We ran r2SCAN+rVV10 on a 4-layer stack of InSe in AbbA BccB CaaC AbbA stacking (sites lettered from the bottom, anions in capitals, doped by two symmetric gates, carriers at 300 K, atoms held fixed) (remark: not checked against measurements) and found that its fraction of carriers in layer 3 from the bottom at an electron density of 1×10¹³ cm⁻² is 0.29, its fraction of carriers in layer 4 from the bottom at an electron density of 1×10¹³ cm⁻² is 0.22, its fraction of carriers in layer 1 from the bottom at an electron density of 3×10¹³ cm⁻² is 0.27, its fraction of carriers in layer 2 from the bottom at an electron density of 3×10¹³ cm⁻² is 0.22, its fraction of carriers in layer 3 from the bottom at an electron density of 3×10¹³ cm⁻² is 0.22 and its fraction of carriers in layer 4 from the bottom at an electron density of 3×10¹³ cm⁻² is 0.28.
We ran ωB97M-V without VV10//ωB97X-D3(BJ) on gaseous Rh(allyl)(CO)3 (name: (allyl)tricarbonylrhodium) and found that its dipole moment is 1.67 D.
When [Hf(C3H2O4)(OH)4]²⁻(aq) (octahedral, singlet, ligand bound by 2 carboxyl O; ligand, in any protonation state: malonate) is calculated with ωB97M-V/SMD//B3LYP-D4 with no outer waters, the IAO net charge q(Hf) is 1.65 e, the intrinsic atomic orbital charge on the malonate ligand is -1.46 e, the mean IAO fragment charge per hydroxido ligand is -0.55 e and the charge of the most positive hydrogen atom in the intrinsic atomic orbital basis is 0.388 e.
We ran r2SCAN on HSE06 geometries on magnesium substituting for zinc complexed with the zinc vacancy in zincite (zinc oxide) (charge -1, spin 1/2, about Cs symmetry, nucleus: Zn with 4 O at 1.96 to 1.98 Å, 3.55 Å from the atom with the most spin) (remark: the isotropic part lacks core polarization) and found that its ⁶⁷Zn Fermi contact parameter a is -3.33 MHz and its ⁶⁷Zn dipolar hyperfine coupling T (A∥ = a_iso + 2T) is -0.36 MHz.
When the reaction Mo(PhMe)2* → Mo(PhMe)* + PhMe* on Mo(110) is calculated with r2SCAN+rVV10//rev-vdW-DF2 (remark: this method puts whole depositions too far uphill), the reaction energy for separately adsorbed reactants and products is -3.57 eV.
We ran rev-vdW-DF2 on the band of the bend of OH bonded to Hf and Zr (mixed with the Hf-O stretch of OH bonded to Hf and Zr; the 3rd highest in wavenumber of 3 such; one mode per cell) at the reacting site after the step O-H* + HfCl4 → O-HfCl3* + HCl on hydroxylated m-ZrO2(-111) with 4.5 bridging OH/nm² (1.3 nm² cell) (remark: not checked against measurements; the product may have lower forms) and found that its IR intensity per cell from the dynamic dipole normal to the surface is 8.5 km/mol.
We ran ωB97X-D3(BJ) on gaseous Ni(CO)2(thf)⁺ (doublet, cation of: dicarbonyl(tetrahydrofuran)nickel) and found that its zero point energy (ZPE) is 3.671 eV.
When gaseous SiMeF3 (name: trifluoro(methyl)silane) is calculated with ωB97M-V//ωB97X-D3(BJ) (remark: the ion is at best metastable), the AEA is -0.95 eV.
When gaseous IrHF2⁺ (cation of: difluorohydridoiridium) is calculated with ωB97M-V//ωB97X-D3(BJ), the spin multiplicity of the ground state is 4.
We ran r2SCAN+rVV10 on a free-standing (110) film of 4 cation layers cut from rutile (P42/mnm) SnO2 (2×1 cell, with 1 NH3 taken up on each face per 43 Å² cell) (remark: not checked against measurements) and found that its mean cation–anion bond length in cation layer 1 (numbered from the surface, average of the two faces) is 2.065 Å and its mean cation–anion bond length in cation layer 2 (numbered from the surface, average of the two faces) is 2.062 Å.
We ran RPBE//r2SCAN+rVV10 on the reaction HCl(g) → HCl(surface, split or whole) on bare HfO2(001) (monoclinic, rearranged, 0.9 HCl adsorbed per nm²) (1.05 nm² cell) (remark: not checked against measurements) and found that its mean energy of reaction for building up this coverage from zero is -1.95 eV.
We ran transition-state theory on r2SCAN+rVV10 on the reaction O-H* + HfCp(NMe2)3 → O-Hf(C5H5)(NMe2)2* + HNMe2 (HfCp(NMe2)3 = (cyclopentadienyl)tris(dimethylamido)hafnium) at a full inhibitor layer of benzotriazole (bound by benzotriazole + OH* → C6H4N3* + H2O; 2.1 per nm²) on amorphous SiO2 surface with an OH density of 4.1 nm⁻² (1.45 nm² cell, gas at 10 Pa) (remark: not checked against measurements; from a constrained structure, not a true saddle; one patch of a glass that a learned potential made; the slab has a lower form; the top may be a constrained point on the way into the layer; with estimated vibrations) and found that its Arrhenius activation energy at 250 °C, relative to the adsorbed state is 0.38 eV, its log10 A (s⁻¹), reaction from the adsorbed state, 250 °C is 12.1, its log10 of the first-order rate constant for reaction of the adsorbed species, in s⁻¹, at 250 °C is 8.4, its log10 of the backward rate constant (s⁻¹) at 250 °C is 4.1 and its decadic logarithm of the reaction probability per incident molecule at 250 °C is -2.3.
We ran r2SCAN on carbon substituting for nitrogen in beta-silicon nitride [P63/m] (charge -1, on the N site with 3 Si at 1.73 to 1.74 Å, atom: Si with 1 C at 1.74 Å and 3 N at 1.76 Å, 1.7 Å from the defect) and found that its ground-state q_Bader(Si) is 3.02 e and its change in Si Bader charge relative to the perfect crystal is -0.06 e.
We ran HSE06 on r2SCAN geometries on a Zn atom (neighbours O at 1.93, 1.96 and 2.00 Å; nearest metal Zn at 2.86 Å; 1.95 Å from the defect) at an O vacancy holding one H (charge 0; as H on metal; the missing O was bonded to 1 In and 3 Zn; nearest metals In at 1.9 Å, Zn at 1.9 Å, In at 2.4 Å, In at 2.6 Å and Zn at 3.2 Å) in In-Zn-O in the amorphous phase (In:Zn at. ratio 1:2) (remark: not checked against measurements; a learned potential made the glass; it may ionize in a larger cell; the isotropic part lacks core polarization; this form is never the stable one in HSE06) and found that its ⁶⁷Zn isotropic hf coupling is 207 MHz, its principal ⁶⁷Zn hyperfine coupling constant of smallest magnitude is 199 MHz, its zinc-67 principal hyperfine parameter A of intermediate magnitude is 200 MHz and its ⁶⁷Zn hyperfine coupling A_zz (largest-magnitude principal value) is 223 MHz.
We ran detailed balance with unit sticking on r2SCAN+rVV10//rev-vdW-DF2 on the cyclic adsorbate cyclo[CH2CH2CH2CH2CH2CH2CHCH] on a Ru(0001) slab (remark: the same calculation in rev-vdW-DF2 missed its lab check on binding energies) and found that its common logarithm of the desorption rate coefficient k_des in s⁻¹ at 200 °C is -6.0, its common logarithm of the desorption rate coefficient k_des in s⁻¹ at 300 °C is -1.8 and its common logarithm of the desorption rate coefficient k_des in s⁻¹ at 400 °C is 1.1.
We ran ωB97M-V//ωB97X-D3(BJ) on the gas-phase ion-pair formation e⁻ + Rh(Me-amd)(C2H4)2 → Rh(C2H4)2⁺ + Me-amd⁻ + e⁻ (Me-amd: N,N'-dimethylacetamidinato) (remark: not checked against measurements; a ground state's spin is unsure) and found that its thermochemical reaction threshold ΔE(0 K) is 8.42 eV.
When Ir(cyclo[C(CHCH3)CHCHCHCH])(chd)* → Ir(chd)* + cyclo[C(CHCH3)CHCHCHCH]* on Ir(111) (chd: 1,3-cyclohexadiene) is calculated with rev-vdW-DF2, the Ir-C separation at the saddle point for the dissociating bond is 2.58 Å, the imaginary frequency of the transition state (magnitude, rigid slab) is 188 1/cm, the net atomic Bader charges summed over the adsorbate in the transition state is 0.05 e and the ΔE_ZPE‡ for the forward reaction is 0.00 eV.
When single Au adatom on a freestanding 1T-PtSe2 monolayer is calculated with rev-vdW-DF2, the favoured charge state q for E_F in the middle of the gap is 0.00 e.
We ran TASK on r2SCAN geometries on Br-doped ZnO (P63mc, 2.78% of O sites substituted, 1.2×10²¹ cm⁻³) (periodic array of neutral dopants, at the undoped r2SCAN lattice, no spin-orbit coupling) (remark: the same calculation in HSE06 missed its lab check) and found that its theoretical bandgap shift of the undoped host with the same number of added electrons and a uniform compensating background is -0.068 eV, its absorption-edge blueshift for the pristine host with as many added electrons and a uniform compensating background is 1.225 eV, its conductivity effective mass of the undoped host with an equal electron concentration in jellium is 0.458 m0 and its unscreened free-carrier plasma energy of the undoped crystal with as many electrons and a uniform neutralising background is 1.88 eV.
When an In atom (with a share of the trapped electrons; neighbours O at 2.12, 2.20, 2.35, 2.39 and 2.44 Å; nearest metal In at 2.74 Å; 2.7 Å from the defect) at interstitial H (charge -1; as a hydroxyl; nearest metals Ga at 2.4 Å, In at 2.7 Å, In at 2.8 Å, Zn at 3.0 Å and In at 3.0 Å) in amorphous phase of In-Ga-Zn-O with 1:1:2 cation stoichiometry is calculated with HSE06 ΔSCF on r2SCAN geometries (remark: not checked against measurements; a learned potential made the glass; it may ionize in a larger cell; metals trap two of the electrons, and in HSE06 such forms are almost never as stable as charge +1; includes a lasting rearrangement of the glass; without the cell's charged background, about 0.2 eV higher per unit of positive charge), the In 3d XPS binding energy shift vs. the mean over In atoms in the defect-free film is -0.25 eV.
We ran CCSD(T)//ωB97X-D3(BJ) on the MoHF2⁺ + H + 2e⁻ channel in electron ionization of gaseous MoH2F2 (remark: not checked against measurements; a ground state's spin is unsure) and found that its thermochemical reaction threshold ΔE(0 K) is 11.56 eV.
When a V_Ga–O_N defect pair at the 180° domain wall on the (21-30) plane of wurtzite GaN (an IDB* with a kink every 2½ cells, whose step moves those kinks, charge -2, defect at (0.333, 0.667, 0) and (-0.333, 0.333, 0) of the non-polar parent's cell, one defect per 87 Å² of wall) is calculated with r2SCAN on r2SCAN+rVV10 geometries (remark: not checked against measurements; uncorrected for its images' field, which can attract the wall), the highest overall energy barrier for domain-wall motion past the defect in the easier direction is 1.769 eV and the highest overall energy barrier for domain-wall motion past the defect in the harder direction is 1.889 eV.
We ran r2SCAN on Al substituting for Si at the (113) twin boundary in C54 TiSi2 (2.79 solute atoms per nm², with a the shortest axis and c the longest) and found that its smallest distance between an aluminum atom and any silicon atom is 2.64 Å, its smallest distance between an aluminum atom and any titanium atom is 2.78 Å, its Bader charge of the Al solute is 0.88 e and its normal expansion relative to the clean grain boundary is 0.01 Å.
When Al(C2H5)3* → Al(C2H5)2* + C2H5* on O-precovered, Al-terminated RuAl(100) (15.8 O/nm²) (1.07 nm² cell) is calculated with r2SCAN+rVV10//rev-vdW-DF2 (remark: the same calculation in rev-vdW-DF2 missed its lab check on clean surfaces' barriers; the surface itself rearranges; an adsorbed state may be short-lived; it may split as it lands; may include a further rebuilding of the surface), the E_TS − E_IS, with the adsorbed reactant as initial state is 0.16 eV.
When an O atom (bonded to 3 Al at 1.78 to 1.97 Å; 2.4 Å from the defect's centre; 1.6 Å into the amorphous Al2O3 from the interface) at an O vacancy (charge 0; 0.3 Å into the amorphous Al2O3 from the interface) in a stack of amorphous ZrO2/amorphous Al2O3 heterostructure is calculated with PBEsol ΔSCF on HSE06 geometries (remark: atoms' shifts narrowly missed their lab check; one small model of the interface), the O 1s CLS vs. the same atom with the defect absent is 0.10 eV, the O 1s binding-energy shift excluding final-state screening, vs. the same atom with no defect is 0.46 eV and the contribution of final-state screening to the oxygen 1s XPS shift compared with the same atom without the defect is -0.36 eV.
When subsurface oxygen occupying an interstitial position in Al-terminated Al3Ta(110) (the most weakly bound atom of an adsorbed layer of 4.3 O atoms/nm² (3 per cell), with the others left on the surface, most stable site 2.15 to 5 Å deep) is calculated with rev-vdW-DF2 (remark: this method missed its lab check on pure metals), the energy relative to the adsorbed state O* is 2.58 eV.
When gaseous ZnH(NEt2)⁺ (doublet, cation of: (diethylamido)hydridozinc) is calculated with ωB97X-D3(BJ), the center-to-ligand Zn-H separation is 1.510 Å, the Zn–N interatomic distance is 1.948 Å and the angle H-Zn-N is 180 deg.
When a Ga dangling bond (backed by three N) with added H near the interface of SiO2 on the polar faces of Al0.25Ga0.75N (0.5 Å into the Al0.25Ga0.75N from interface 1, the metal face, (0001), of Al0.25Ga0.75N against SiO2) is calculated with r2SCAN (remark: one site in one model; the passivant doesn't stay bonded at the defect; the defect moves or rebonds away from this site; this method missed its lab check), the N-H bond distance, charge state +2 is 1.031 Å, the harmonic-approximation N-H stretch wavenumber ν̃ at q = +2 is 3334 1/cm, the anharmonically corrected N-H stretching frequency, q = +2 is 3187 1/cm, the harmonic N–D stretching frequency, charge state +2 is 2436 1/cm and the anharmonic N-deuterium stretching vibrational frequency in the +2 charge state is 2357 1/cm.
When the aqueous [Cr(NH3)(OH)(H2O)4]²⁺ ion (octahedral, quartet) is calculated with ωB97M-V/SMD//B3LYP-D4 with no outer waters, the highest occupied orbital eigenvalue ε_H is -10.259 eV, the orbital energy of the possibly diffuse LUMO is 0.303 eV, the solvation energy from a continuum solvent model is -942.2 kJ/mol and the dipole moment about the center of mass is 6.39 D.
When one NH3 molecule in Si27C18O45H54 model of organosilicate glass (SiCOH) with a methyl-to-silicon ratio of 2:3 is calculated with rev-vdW-DF2 on r2SCAN+rVV10 geometries (remark: not checked against measurements; the glass is a bond-switching model), the solution energy at the most stable site (relative to the free gas, negative if bound, median of 5 cells) is -0.33 eV.
We ran TASK on O vacancy close to the Si(001)/HfSiO4 interface (5.7 Å into the amorphous HfSiO4 from interface 2, the lower (001) face of Si against HfSiO4, at a site bonded to 2 Si) (remark: one site in one model; one charge is only metastable; not converged with the cell's size; a lower structure may be missing; the same calculation in HSE06 missed its lab check) and found that its defect level (+2/0) above E_V of silicon is -0.35 eV.
When attack by H2O2, with retention of its O–O bond, that ruptures the Ge–O bond of a Ge(OH)3-OGe(OH)3 cluster representing GeO2 in aqueous medium (3 further explicit waters, etchant at 1 mol/L, associative path) is calculated with PBE0-D3(BJ)/SMD//B3LYP-D4 (remark: this method missed its lab check), the free energy of activation ΔG_act (25 °C, max. rise from reactants or any prior minimum) is 47.7 kJ/mol and the log10 of the per-bond transition state theory rate in s⁻¹ at 25 °C in 1 M etchant is 4.4.